Compound	Case	Theory	Remark	Result
a-SiO₂ (4.1 OH/nm²)	band of the C-H stretch of CH2 bonded to C and N (the lower in wavenumber of 2 such; one mode per cell) at the reacting site after the step O-H* + O-Hf(NEtMe)3* → (O)2Hf(NEtMe)2* + HNEtMe (earlier: Hf(NEtMe)4 binds at O-H and loses NEtMe as HNEtMe), cell covering 1.5 square nanometres	r2SCAN+rVV10	not checked against measurements; one small patch, and a learned potential made the glass; the product may have lower forms	IR intensity per cell from the dynamic dipole normal to the surface 41 km/mol
clean Si(001)-2×1	band of the rock of CH3 bonded to Si (mixed with the wag of SiH2 bonded to C and Si; 2 modes per cell) at the reacting site after the step SiH3CH3(g) → SiH2CH3* + H* (at the two atoms of one dimer (bare Si and bare Si)), 2.4 nm² cell	PBEsol	not checked against measurements; the product may have lower forms	IR intensity per cell from the dynamic dipole normal to the surface 97 km/mol
bare (0001) facet of β-phase Si₃N₄	band of the rock of CH3 bonded to N (mixed with the rock of CH3 bonded to C; twist of CH2 bonded to C and N; the highest in wavenumber of 3 such; one mode per cell) at the reacting site after the step Hf(NEtMe)4 → Hf(NEtMe)3* + NEtMe*, cell covering 1.5 square nanometres	PBEsol	not checked against measurements; the product may have lower forms; rough, from few k-points	infrared intensity per cell, sum of the two in-plane polarizations 91 km/mol